{"formula": "non-crystalline In-Zn oxide of metal composition In:Zn = 5:1", "case": "In atom (bonded to 5 O; to 4 O without the defect; 3.81 Å from the defect) at an O vacancy (charge +2; the missing O was bonded to 4 In; nearest metals In at 1.8 Å, In at 2.4 Å, In at 2.9 Å, In at 3.0 Å and Zn at 3.2 Å)", "xc": "r2SCAN", "remark": "not checked against measurements; a learned potential made the glass; without the cell's charged background, about 0.2 eV higher per unit of positive charge; with the core hole its sign may differ", "In 1s binding energy shift in the initial-state approximation, relative to the In mean in the pristine film [eV]": 0.39, "initial-state ΔBE(In 1s) vs. the same atom without the defect [eV]": 0.14}
{"formula": "amorphous In-Ga oxide (In:Ga = 1:1)", "case": "In atom (bonded to 5 O; 2.99 Å from the defect) at an O vacancy holding two H (charge +2; as one H on metal and a hydroxyl; the missing O was bonded to 2 In and 2 Ga; nearest metals Ga at 2.0 Å, In at 2.3 Å, Ga at 2.3 Å, In at 3.0 Å and In at 3.3 Å)", "xc": "r2SCAN", "remark": "not checked against measurements; a learned potential made the glass; without the cell's charged background, about 0.2 eV higher per unit of positive charge; with the core hole its sign may differ", "In 1s binding energy shift in the initial-state approximation, relative to the In mean in the pristine film [eV]": -0.23, "initial-state ΔBE(In 1s) vs. the same atom without the defect [eV]": -0.13}